* arsenic dangling bond with three Ga neighbours plus an added H atom, near the interface of a HfO<sub>2</sub> on GaAs(110) stack, 1.1 Å into the GaAs from interface 2, the lower (110) face of GaAs against HfO2: TASK (remark: one site in one model; a metastable level in HSE06; a lower structure may be missing; the passivant doesn't stay bonded at the defect; the defect moves or rebonds away from this site; its depth differs with its charge; the same calculation in HSE06 missed its lab check) (0/-1) charge transition level above the VBM of GaAs 1.52 eV
* Eu-doped polar orthorhombic HfO<sub>2</sub> (Pca2₁) with Eu on 18.8% of cation sites and charge-compensating vacancies on 4.69% of O sites, stress-free, one quasi-random Hf26Eu6O61 cell: r²SCAN+rVV10 (remark: the polar phase is strongly distorted; a more distorted form of the stress-free polar phase is lower) cell volume per cation 34.58 Å3, ⟨δ<sub>polar</sub>⟩ of the anions from fluorite sites 0.185 Å
* one Ca atom on free-standing graphene with a divacancy whose 4 rim atoms are alternately substituted by N and O: r²SCAN+rVV10 (remark: this method missed its lab check) E<sub>ads</sub> at the most favorable site, referenced to the isolated atom, positive for binding 4.38 eV, penetration transition-state energy vs. free atom -2.98 eV, adsorption energy at the most stable site relative to bulk Ca, negative if more stable than the bulk -2.15 eV, formation energy of the pass-through transition state, referenced to bulk Ca -0.74 eV, energy at the most stable site relative to an adatom on the pristine sheet -3.19 eV, energy at the through-sheet saddle point with respect to an adatom on the defect-free sheet -1.79 eV
* the reaction Ru(chd)(CO)3* → Ru(chd)(CO)2* + CO* on Ru(0001) precovered with 7.5 CO per nm², 1.59 nm² cell, chd: 1,3-cyclohexadiene: harmonic transition-state theory on RPBE//rev-vdW-DF2 (remark: may be too fast, as any rise to the separated fragments isn't counted; the reactant is unbound in this method, so this means little) log10(k<sub>1</sub>/s⁻¹), forward step, T = 200 °C 10.3, log10(k<sub>1</sub>/s⁻¹), forward step, T = 300 °C 10.9, log10(k<sub>1</sub>/s⁻¹), forward step, T = 400 °C 11.3